DFT results

Within HSE06, a (112̄0) slab of Hf2 In1 N1 (space group R3m, rhombohedral) (6.4 Å slab) is found to have a computed energy band gap of 0.00 eV.

The point defect Zn_{Ga} (site 1 of 2) in B3 Ga2 N5 (space group Cm, monoclinic) (1/6 substitution) was studied in HSE06 (remark: doubtful), where its total spin magnetic moment of the cell equals 0.000 Bohr magnetons and its largest local magnetic moment (spin contribution) equals 0.000 Bohr magnetons.

A (110) slab of Pu1 Ru1 (space group Pm3̄m, cubic) (14.1 Å slab) was studied in LDA (remark: doubtful), where its work function φ equals 3.37 eV.

The point defect Gd_{Sr} in distrontium cuprate (Sr₂CuO₃) (space group Immm, orthorhombic) (1/10 substitution) was studied in HSE06, where its density of states within about 0.4 eV of the Fermi energy equals 0.050 states/eV per atom, its degree of spin polarisation around E_F equals -86.38 %, its total spin magnetic moment of the cell equals 7 Bohr magnetons and its largest local magnetic moment (spin contribution) equals 6.946 Bohr magnetons.

Within vdW-DF3-opt2, the point defect Pb_{Si} in indium disilicate (In₂Si₂O₇) (space group Fd3̄m, cubic) (1/8 substitution) is found to have a computed width of the largest electronic gap close to E_F of 1.651 eV and a computed occupied-unoccupied gap of 1.651 eV.

A (010) slab of Fe1 Pd5 (thickness of about 11 Å, with substitution of the outermost Pd by Pt) was studied in WC (remark: doubtful), where its density of states within about 0.2 eV of the Fermi energy equals 0.946 states/eV per atom.

The point defect V_{O}× (site 1 of 3) in gadolinium pyrosilicate (Gd₂Si₂O₇) (space group C2/m, monoclinic) (33-atom supercell) was studied in DD-r2SCANH, where its computed width of the largest electronic gap close to E_F equals 6.425 eV, its computed occupied-unoccupied gap equals 6.425 eV, its total spin magnetic moment of the cell equals 42 Bohr magnetons and its largest local magnetic moment (spin contribution) equals 6.957 Bohr magnetons.

Within PBE0, the point defect V_{In}× (site 1 of 4) in As1 Ga2 In4 P5 (space group Cm, monoclinic) (36-atom supercell) (remark: doubtful: the moment doesn't fit the electron count, so bands are partly filled on this k-mesh) is found to have a computed width of the largest electronic gap close to E_F of 0.392 eV, a computed occupied-unoccupied gap of 0.000 eV, a total spin magnetic moment of the cell of 1.998 Bohr magnetons and a largest local magnetic moment (spin contribution) of 0.349 Bohr magnetons.